First-principles data

At the DFT (LDA) level, neutral interstitial Ti in TiSnSe4 (titanium tin selenide) (space group P-3m1) (24-atom host supercell, chemical potentials taken from the elemental phases) (remark: doubtful: it includes the strain energy of another functional's geometry) shows a formation enthalpy of -2.01 eV. At the DFT-PBEsol level, a neutral vacancy on the As sublattice (site 5 of 5) in Ga6As5Sb (space group P1) (24-atom host supercell, chemical potentials taken from the elemental phases) shows a formation enthalpy of 2.80 eV. According to MACE-MPA-0 (machine-learned potential), a neutral vacancy on the Mo sublattice (site 1 of 2) in molybdenum phosphide (space group P6_3/mmc) (32-site supercell, μ_Mo at the Mo-rich limit) has a formation enthalpy of 2.39 eV. According to DFT (LDA), a neutral vacancy on the S sublattice (site 2 of 2) in 4H-zinc sulfide (32-site supercell, μ_S at the S-rich limit) (remark: doubtful: it includes the strain energy of another functional's geometry) has a formation enthalpy of 4.37 eV.